compound & space group & case & method & remark & result \\
\hline
rutile (titania) & - & Mo incorporated on the Ti sublattice, charge +2, atom: Ti with 6 O at 1.87 to 2.12 Å, 3.6 Å from the defect & PBEsol ΔSCF on r2SCAN geometries & such values missed their lab check, which had only other elements & Ti 2p core-electron binding energy shift (ΔCEBE) relative to the pristine lattice -0.08 eV \\
one Cl atom replacing one O atom in amorphous In-Ga-Zn oxide (In:Ga:Zn atomic ratio 3:2:1) & - & at an O site originally bonded to Ga at 1.88 Å, Ga at 1.89 Å, In at 2.25 Å, In at 2.29 Å & HSE06 (relaxed in HSE06) & a learned potential made the glass; not checked against measurements; one site in one model; one of its charges may have a lower form; includes a lasting rearrangement of the glass & charge-state transition level (+1/-1) under the CBM -0.58 eV \\
zircon (ZrSiO$_4$) & - & Ti interstitial defect & r2SCAN with HSE06 band edges & a lower state may be missing; the carriers may be the host's own; a charge may not be stable & lowest thermodynamically stable charge state -2 e \\
magnesia & - & complex of Sc incorporated on the Mg sublattice and B incorporated on the Mg sublattice, charge -1, spin 1/2, about Cs symmetry, nucleus: Mg with 6 O at 2.01 to 2.40 Å and 1 B at 2.33 Å, 2.33 Å from the atom with the most spin, mean of 2 alike & r2SCAN on HSE06 geometries & the isotropic part lacks core polarization & ²⁵Mg isotropic hyperfine coupling constant -4.73 MHz; b(²⁵Mg) = (A∥ − a)/2 -0.67 MHz \\
one F atom replacing one O atom in amorphous In-Ga-Zn oxide (In:Ga:Zn atomic ratio 10:1:1) & - & at an O site originally bonded to Zn at 2.03 Å, In at 2.13 Å, In at 2.16 Å, In at 2.37 Å, Fermi level at the conduction band minimum, against ½F2 and ½O2 & r2SCAN & a learned potential made the glass; not checked against measurements; one site in one model; includes a lasting rearrangement of the glass & defect formation energy, q = +1 -1.62 eV \\
amorphous phase of In-Ga-Zn-O with 1:1:4 cation stoichiometry & - & Ga atom (bonded to 4 O; 2.83 Å from the defect) at interstitial H (charge +1; as a hydroxyl; nearest metals Zn at 2.4 Å, Ga at 2.4 Å, Zn at 2.6 Å, In at 2.7 Å and Ga at 2.8 Å) & LAK on r2SCAN geometries & such values missed their lab check; a learned potential made the glass; includes a lasting rearrangement of the glass & ⁷¹Ga quadrupole coupling constant (C_Q) 16.8 MHz \\
hydroxylated α-cristobalite SiO$_2$(101) with 4.9 single silanols per nm² & - & reaction O-SiMe2Cl* + O3 → O-SiMeCl(OOOMe)* (oxidant's insertion; following O-H* + SiMe2Cl2 → O-SiMe2Cl* + HCl; the grafted Si is bonded to one O of the surface), 1.63 nm² cell & transition-state theory on ωB97M-V//r2SCAN+rVV10 & not checked against measurements; one determinant describes ozone poorly & log rate (base 10, s⁻¹ per free site) with the gas at 1 Torr as the initial state, at 100 °C -15.4; log rate (base 10, s⁻¹ per free site) with the gas at 1 Torr as the initial state, at 200 °C -11.9; log rate (base 10, s⁻¹ per free site) with the gas at 1 Torr as the initial state, at 300 °C -9.5; log rate (base 10, s⁻¹ per free site) with the gas at 1 Torr as the initial state, at 400 °C -7.9 \\
monoclinic hafnia & - & complex of an O vacancy defect and Lu incorporated on the Hf sublattice, on the O site with 3 Hf neighbours at a mean 2.08 Å, net spin 0 μB at charge +1 and 1 μB at charge 0, in a metastable form at charge 0 & HSE06 & such energies were too low in their lab check & vertical emission energy for radiative electron capture at charge state +1 0.43 eV; vertical optical transition energy for electron ionization at q = 0 3.06 eV \\
monoclinic zirconium dioxide & P2$_1$/c & Rh incorporated on the Zr sublattice, charge -2, spin 1/2, about C1 symmetry, nucleus: O with 3 Zr at 2.08 to 2.15 Å, 2.85 Å from the atom with the most spin & PBEsol on HSE06 geometries & this charge is never the stable one & isotropic hyperfine parameter a for ¹⁷O -3.99 MHz; ¹⁷O anisotropic hfi parameter (A∥ − a)/2 -1.07 MHz; eQV_zz/h at the ¹⁷O nucleus 1.76 MHz; local spin population from Voronoi analysis 0.006 electrons \\
substitutional P on the Ru site of the Σ9(221)[1-10] symmetric tilt grain boundary in CsCl-type RuAl & - & 1.25 solute atoms per nm² & LAK + Landauer transport & the same calculation in r2SCAN missed its lab check on pure metals' clean boundaries; may not be converged & solute-induced increase in specific grain boundary resistance 0.283 fΩ m²; resistance-area product 1.18 fΩ m²; average electron reflection coefficient 62.0 %; Landauer conductance per unit area 0.5234 ×10¹⁵ S/m² \\
amorphous phase of In-Ga-Zn-O with 1:4:1 cation stoichiometry & - & Ga atom (with a share of the trapped electrons; neighbours O at 1.87, 1.89 and 1.90 Å; nearest metal Ga at 2.59 Å; 1.54 Å from the defect) at an O vacancy (charge 0; the missing O was bonded to 2 Ga and 1 Zn; nearest metals Ga at 1.5 Å, Ga at 1.6 Å, Zn at 2.2 Å, Zn at 3.6 Å and Zn at 3.6 Å) & HSE06 ΔSCF on r2SCAN geometries & not checked against measurements; a learned potential made the glass & Ga 2p core-level binding energy shift relative to the Ga average in the defect-free film -0.33 eV \\
gaseous SeH(NEt2) & - & name: (diethylamido)hydridoselenium & ωB97M-V//ωB97X-D3(BJ) & - & selenium 4p content of the orbital containing the added electron in the fragmented negative ion 94 %; RMS orbital radius r$_{rms}$ of the additional electron in the fragmented negative ion 1.7 angstrom \\
dissociation of adsorbed Ta(CH$_3$OH)(CH$_3$O)$_2$N to adsorbed Ta(CH$_3$O)$_2$N and CH$_3$OH on N-terminated ε-TaN(10-11) & - & - & r2SCAN+rVV10//rev-vdW-DF2 & this method puts whole depositions too far uphill & reaction energy relative to isolated adsorbed species, without coadsorbate interactions -0.70 eV \\
Ru(0001) with a quarter monolayer of atomic oxygen adsorbed at hcp hollows in a (2×2) arrangement & - & C atom (bonded to 3 H and C; 2.8 Å above the adsorbate-free surface's top heavy atom; one of 2 alike) of intact adsorbed Mo(NtBu)2(NMe2)2, coverage 0.57 per nm² & PBEsol ΔSCF on r2SCAN+rVV10 geometries & its lab check passed, but had no case like this & C 1s BE (vs. E$_F$, one-point calibration to experiment) 284.48 eV \\
fluorinated w-ZnO(10-10) (11.9 F/nm²) & - & ligand transfer F* + PCl3 → Cl* + PFCl2, which hands Cl to a top Zn atom (originally bonded to 4 F and 1 O), 1.34 nm² cell & RPBE//r2SCAN+rVV10 & r2SCAN+rVV10 missed its lab check on barriers; a higher saddle may lie on the way; the barrier may be largely the molecule's release from another site; the surface is metastable, as it has a lower form & activation barrier relative to the adsorbed state 0.69 eV; E$_{TS}$ − E$_{separated}$ reactants 1.29 eV; energy barrier of the back reaction from the adsorbed products 0.23 eV \\
Ga-Zn-O in the amorphous phase (Ga:Zn at. ratio 2:1) & - & O atom (bonded to 2 Ga and 1 Zn at 1.82 to 1.95 Å), defect-free, quenched sample 3 & r2SCAN with semicore states & such values missed their lab check; a learned potential made the glass & nuclear quadrupole coupling constant C_Q of ¹⁷O 4.91 MHz \\